With harmonic phonons in HSE06 (as a correction to r2SCAN's, with PBEsol+U's Born charges), we obtain for NiV2O6 [P-1] a mean phonon frequency by HSE06 of 418 cm⁻¹, a zero-point energy by HSE06 of 77.7 meV per atom, a lowest phonon among the waves that double the cell (negative if imaginary) by HSE06 of 56 cm⁻¹, a top of the phonon spectrum by HSE06 of 1086 cm⁻¹, a root-mean-square displacement of O along one axis at 0 K by HSE06 of 0.0571 Å and a mean force constant of O by HSE06 of 267 N/m.
Calculations on La2ZnTi3O10 [I-4m2] with DFT-HSE06 yield a volume of 12.3 Å³/atom.